First-principles data

bare In0.5Ga0.5As(110), F atom (in F3S, which has no bond to the surface; bonded to S; F-S 1.58 Å) of reacted SF6 (split into F3S (with no bond to the surface), F (on In), F (on As) and F (on Ga)), coverage 0.69 per nm²; HSE06 ΔSCF on r2SCAN+rVV10 geometries (remark: not checked against measurements; the alloy is an ordered stand-in; other products may be lower; less sure, as electrons probably drifted into a level that the hole pulls down); F 1s BE shift (reference: F attached to S in SF$_6$ vapor) -2.08 eV
scandium trialuminide (No. 221), isolated 0.71 nm thick (111) slab, 3-atomic-layer slab, ordered Cl adsorption on the top side at a coverage of 3.5 × 10¹⁴ atoms/cm², conduction along [10$\bar{1}$] at 300 K; RPBE on rescaled r2SCAN geometries (remark: not checked against measurements); conductivity relative to bulk at the same constant relaxation time 0.221